RuAl(110) (clean surface), intact adsorbed iPrOH, adsorbed at an areal density of 1.00/nm² by r2SCAN on r2SCAN+rVV10 geometries => WF after adsorption 3.74 eV
Hf2Ni2Sn in P42/mnm, r2SCAN structure by r2SCAN with spin–orbit coupling => ⟨vF⟩ 3.21 ×10⁵ m/s